DFT results

Calculations on a platinum-on-palladium substitution (Pt(Pd)) (next to 4 Pd and 8 V) in intermetallic V2Pd3 [I4/mmm, no. 139] (1 in 15) with DFT-HSE06 (remark: doubtful: it includes the strain energy of another functional's geometry) yield a substitutional energy of -0.95 eV.